We ran r2SCAN on Hf2Nb2WC5 (space group R3m) (R3m order with 30% unlike pairs) and found that its volume is 11.5 Å³ per atom.
When ZnGeTe (space group P3m1) is calculated with LDA, the volume is 21.0 Å³ per atom.
We ran r2SCAN on WRu4 (space group I4/m) and found that its bulk modulus B0 is 328 GPa.
We ran HSE06+D3 on CuCN (space group P6mm) (lattice fixed to that of AuCN) and found that its electron band mass is 0.49 m0.
We ran PBEsol on Mo2AlN (space group P63/mmc) (biaxial ε∥ = +1%, (11-20) plane) and found that its volume is 12.7 Å³ per atom.
When CaYCu2Ga (space group Imm2) (lattice fixed to that of CaYIr2Ga) is calculated with r²SCAN-L, the mean density of states in a window of roughly ±0.2 eV centred on EF is 0.586 states/eV per atom.
When AgCN (space group R3m) is calculated with vdW-DF-C09, the electron band mass is 0.54 m0.
When RbYIn2Br6 (space group R3) (biaxial ε∥ = -0.8%, (10-10) plane) is calculated with r2SCAN, the volume is 39.3 Å³ per atom.
When Sc2MnRu3 (space group P-3m1) is calculated with r2SCAN, the ΔEf is -0.38 eV/atom.
When W3GaC2 (space group P63/mmc) is calculated with OFR2, the volume is 12.3 Å³ per atom.
We ran PBEsol+D3 on BiI2 (space group C2/m) and found that its bulk modulus B0 is 25 GPa.
We ran EAM (force field) on WAu5Pd2 (space group Fmmm) and found that its softest optical mode frequency at q = 0 (negative if unstable) is 54.33 cm-1.
We ran SCAN on Sc6AlGaO (space group P42/mmc) and found that its mean density of states in a window of roughly ±0.4 eV centred on EF is 0.962 states/eV per atom.
We ran PBEsol on RbLiIrF6 (space group P312) and found that its bulk modulus B0 is 26 GPa.
When ZnGaSiN3 (space group Cc) is calculated with MACE-MPA-0 (machine-learned potential), the bulk modulus B0 is 177 GPa.
When KNbS3 (space group Amm2) (uniaxial strain ε = -1.2% along [001]) is calculated with PBEsol, the uniaxial stress (tension positive) is -0.444 GPa.